DFT results

compound; system; method; vertical height h between the lowest and highest atoms [angstrom]; mean outward NN displacement Δr around the defect [angstrom]; maximum host-atom displacement [angstrom]
Bi3SbSeSTe4; neutral Sb-on-Bi antisite defect (next to 1 Se and 5 Te) in a sheet, periodic cell with 20 atoms; GGA-PBEsol; 7.414; -0.055; 0.082